clean GaAs(001) with the c(4×4)β reconstruction, neutral Be atom on Ga's site, 1.28 nm² slab cell
functional: HSE06-D3(BJ)//r2SCAN+rVV10
remark: r2SCAN+rVV10 missed its lab check; its electronic state is in doubt
segregation energy from the ninth atomic layer to the fifth atomic layer (negative if favourable): -0.02 eV
segregation energy from the ninth atomic layer to the seventh atomic layer (negative if favourable): 0.01 eV